DFT results

Calculations on TaNi2 (space group Fmmm) with r2SCAN yield a density of states within about 0.4 eV of the Fermi level of 0.429 states/eV per atom.